Simulation summary

Bi₂SbSe₃ (P3̄m1) by r²SCAN+rVV10 (remark: without LO-TO splitting) => ω_max(Γ) 195 cm-1